Calculated properties

compound	symmetry	system	method	remark	result
VTiB2	P21/c	2 + 2 superlattice	MACE-MPA-0 (machine-learned potential)	-	bulk elastic modulus 247 GPa
MoIr2Ga	P4/mmm	-	MS-B86bl	doubtful: it includes the strain energy of another functional's geometry	formation energy from the elements -0.4 eV per atom